Formula & Space group & Case & Theory & Remark & Result & experiment \\
\hline
tetragonal Zn$_{5}$AgIr$_{2}$ & I4/mmm, No. 139 & - & DFT-r2SCAN & doubtful: it includes the strain energy of another functional's geometry & formation energy -0.15 eV/atom & - \\
MgPtNiIn & F-43m & +2% uniaxial strain along [111], other dimensions held & vdW-DF3-opt2 & - & average DOS within approximately ±0.2 eV of the Fermi level 0.517 states/eV per atom; average electron speed at the Fermi level 6.678 10⁵ m/s; elastic strain energy 3.767 meV/atom; longitudinal stress in uniaxial tension (+) or compression (−) 4.004 GPa & - \\
orthorhombic PtMn$_{5}$ & Cmmm, No. 65 & - & PBEsol+DMFT & - & largest long-lived d-shell local moment in the paramagnetic state 3.600 μB; highest instantaneous on-site magnetic moment of the d electrons 3.749 μB & - \\
hexagonal AsSeBr & P6$_{3}$mc, No. 186 & - & r2SCAN+D3(BJ) & - & hole effective mass (harmonic mean over directions) 0.756 m0; Voigt–Reuss–Hill shear modulus 16.39 GPa; E$_{VRH}$ 41.36 GPa; elastic stiffness c11 81.41 GPa; elastic stiffness c12 28.33 GPa & - \\
tetragonal Fr$_{2}$AsOF$_{5}$ & I4mm, No. 107 & at p = 3 GPa & DFT-HSE06 & - & theoretical E$_{gap}$ 5.24 eV & - \\
orthorhombic Al$_{8}$Cu$_{4}$Rh$_{3}$Co & Imm2, No. 44 & (001) biaxial strain, ε = +0.75% & DFT-PBEsol & - & average DOS within approximately ±0.4 eV of the Fermi level 0.134 states/eV per atom; elastic strain energy 1.427 meV/atom; mean in-plane normal stress in the tension-positive convention 2.710 GPa & - \\
MnZrF6 & R-3 & - & CHGNet 0.3.0 (machine-learned potential) & - & elastic stiffness c44 12.88 GPa; Poisson's ratio ν$_{H}$ in the Hill approximation -0.030; longitudinal sound speed in the polycrystalline material 2.692 km s⁻¹; polycrystalline transverse sound velocity 1.931 km s⁻¹; Debye temperature from elastic constants 237.0 K & - \\
triclinic Ta$_{2}$Sb$_{2}$SO & P-1, No. 2 & - & DFT-PBEsol & - & V/N 19.7 A^3/atom & - \\
MgHg2Se3 & Cc & - & DFT-r2SCAN & - & hole effective mass (harmonic mean over directions) 0.186 m0; Voigt–Reuss–Hill shear modulus 14.92 GPa; E$_{VRH}$ 40.70 GPa; Poisson's ratio ν$_{H}$ in the Hill approximation 0.364; longitudinal sound speed in the polycrystalline material 3.285 km s⁻¹ & - \\
Zr4AlIn & Cm & - & DFT-r2SCAN & - & average DOS within approximately ±0.4 eV of the Fermi level 0.895 states/eV per atom; ΔE relative to the P-6m2 configuration -4.785 meV/atom & - \\
As2Se3 & C2/m & +2% uniaxial strain along [010], other dimensions held & vdW-DF2 & - & theoretical E$_{gap}$ 0.54 eV & unstrained As2Se3 (amorphous): optical gap 1.8 eV (300 K, optical absorption) \\
cubic HgCs & Pm-3m, No. 221 & - & optB88-vdW & - & average DOS within approximately ±0.2 eV of the Fermi level 1.222 states/eV per atom; average electron speed at the Fermi level 4.555 10⁵ m/s & - \\
tetragonal UAsTe & I4/mmm, No. 139 & - & LDA (VWN) & - & theoretical E$_{gap}$ 0.00 eV & band gap 0 eV (UGeTe type, metallic, no gap) \\
rhombohedral ordered In$_{0.75}$Ga$_{0.25}$P & R-3m, No. 166 & at p = 6 GPa & DFT-PBEsol & - & V/N 18.2 A^3/atom & - \\
tetragonal CoRuTa$_{2}$ & P4/mmm, No. 123 & - & SevenNet-l3i5 (machine-learned potential) & - & incompressibility 254 GPa & - \\
rhombohedral Mo$_{2}$W$_{3}$Ta$_{2}$ & R-3m, No. 166 & (0001) biaxial strain, ε = -1% & DFT-r2SCAN & - & (0001) out-of-plane strain 1.202 % & - \\